Simulation summary

Compound, Symmetry, Case, Method, Remark, Result
gaseous AlF3(PMe3), -, name: trifluoro(trimethylphosphine)aluminium, G0W0@ωB97X-D3(BJ)//ωB97X-D3(BJ), -, "BE of occupied level 1 (levels counted from the highest, degeneracies grouped) 11.0 eV"
clean Mo(110) surface, -, "F atom (bonded to C, and to Mo of the surface; one of 2 alike) of intact adsorbed CF3, coverage 0.89 per nm²", r2SCAN ΔSCF on r2SCAN+rVV10 geometries, not checked against measurements, "F 1s binding energy shift relative to F bonded to H in gas-phase HF (work function of the adsorbate-free surface added) -3.31 eV; F 1s BE shift, initial-state part (adsorbate-free surface WF added, reference: F bonded to H in gas-phase HF) 1.56 eV; F 1s BE shift due to final-state effects, referenced to F bound to H in HF vapor (WF of the adsorbate-free surface added to the BE) -4.87 eV"
CH3OH* → CH3* + OH* on Ir(111) precovered with 9.7 O atoms/nm², -, 1.03 nm² cell, r2SCAN+rVV10//rev-vdW-DF2, "the same calculation in rev-vdW-DF2 missed its lab check on clean surfaces' barriers; the barrier may be too high, as the path starts above the reactants' lowest state; the layer rearranges into a higher form than its reference, and a lower one may exist; the search may have missed a lower arrangement of the layer", "saddle-point energy with respect to the gaseous reactant 1.63 eV; coverage-induced shift of the transition-state energy from its clean-surface value, both relative to the gas phase 0.21 eV"
Mg3CdTe4, P-43m, "interstitial W, an ordered alloy", r2SCAN+rVV10 with HSE06 band edges, a lower state may be missing; such peaks were too low in GaN, PL peak position for radiative hole capture by the +1 charge state 1.22 eV
clean Ru(0001) surface, -, "band of the bend of CH bonded to two C and Co (mixed with the C-C stretch of CH bonded to two C and Co; the 4th highest in wavenumber of 6 such; 2 modes per cell) at the reacting site after the step CoCp(CO)2 → Co(C5H5)(CO)* + CO*, 1.0 nm² cell", r2SCAN+rVV10, the product may have lower forms, contribution of the assigned motion to the band 55 %
α-cristobalite SiO2(101) with 2.4 OSiMe3 and 2.4 OH per nm², -, "band of the bend of OH bonded to Si (mixed with the rock of CH3 bonded to Si; 2 modes per cell), 1.6 nm² cell", rev-vdW-DF2, "such values missed their lab check in r2SCAN+rVV10; one of several forms of this termination; less sure, as it couples to atoms that were held", mean harmonic wavenumber weighted by IR intensity 829 1/cm
supported Pd2 cluster on the bare (10-10) facet of ZnO in the wurtzite (B4) structure, -, "lowest form found, unreacted with the surface", rev-vdW-DF2, the same calculation in r2SCAN+rVV10 missed its lab check, "energy gain per atom on clustering of isolated adatoms (positive if clustering is favorable) 0.25 eV; energy to remove one atom from the cluster as an isolated adatom 0.51 eV; E_f/atom, referenced to the bulk metal 1.81 eV; Eb = (E_slab + n E_atom − E_cluster/slab)/n 2.21 eV"
bare TiN(100) slab, -, "one impact of a neutral 25 eV H atom, incident along the normal, aimed at a point 0.1 Å from the highest Ti atom, on a line that passes 0.10 Å from Ti 0.2 Å below the top and 0.10 Å from N 2.2 Å below the top, slab at 0 K, at the moment of the greatest force on the projectile", r2SCAN molecular dynamics, "the pseudopotentials make the closest collision's repulsion too high; one trajectory, not a mean; leaves out the loss to the electrons, which may be larger", "net force on the projectile 124.5 eV/Å; projectile–Ti nearest-neighbor distance 0.72 angstrom; depth of the projectile relative to the highest host atom (positive below, negative above) -0.53 angstrom; projectile KE 0.50 eV"